an O-vacancy–F complex near the interface of SiO2 on the basal polar faces of 4H-SiC (2.6 Å into a-SiO2 from interface 1, SiO2/4H-SiC(0001) (Si face)) was studied in HISS (remark: one site in one model; the carrier is trapped on other atoms nearby; not checked against measurements), where its energy released on binding a free F atom, with the defect in charge state +1 both before and after equals 6.51 eV.